DFT results

tetragonal Y2MgGe2(100) surface (P4/mbm) by RPBE -> adsorption energy of atomic nitrogen at the GGA-RPBE level -1.42 eV
monoclinic Hg2PCl2 (P21/c) by DFT (r2SCAN) -> enthalpy of formation -0.6 eV atom⁻¹
hexagonal NbAu2(11-21) surface (P6/mmm) by DFT (r2SCAN) -> E_vac − EF 4.2 eV
tetragonal gallium antimonate(110) surface (P-421m) by HSE06, with the vacuum from r2SCAN+rVV10 -> E_vac − E_VBM (HSE06) 9.05 eV, EA (HSE06, most stable surface) 6.40 eV
tetragonal K2Au (I4/mcm) by DFT (PBE) -> volume 42 Å³ per atom
AcPo (Fm-3m) by DFT (PBE) -> enthalpy of formation -1.2 eV atom⁻¹
GaSe with 10^18.31 cadmium dopant atoms per cubic centimetre, synthesized at 620 °C with the anion share set to 1 by VASP (PBEsol) -> log10 of the free hole concentration p in cm⁻³ 18.11, log10 of the compensating charge density in cm⁻³ 15.29, supersaturation of the dopant 0.210 eV
orthorhombic BaNiGa (Pnma) by DFT (r2SCAN) -> volume 26 Å³ per atom